AlFe$_{4}$Zr (F-43m)
functional: PBEsol, quasi-harmonic to first order
α$_{L}$ (directional mean, 300 K, PBEsol): 7.53 ppm/K
DFT-PBEsol average linear TEC in the range 300–1000 K: 8.0 ppm/K
average Grüneisen parameter at 300 K (PBEsol): 1.38
thermal pressure coefficient αK_T at 300 K (PBEsol): 4.12 MPa/K

AlMn$_{3}$C (Pm-3m)
functional: PBEsol, quasi-harmonic to first order
α$_{L}$ (directional mean, 300 K, PBEsol): 8.1 ppm/K
DFT-PBEsol average linear TEC in the range 300–1000 K: 9.6 ppm/K
average Grüneisen parameter at 300 K (PBEsol): 1.74
thermal pressure coefficient αK_T at 300 K (PBEsol): 5.53 MPa/K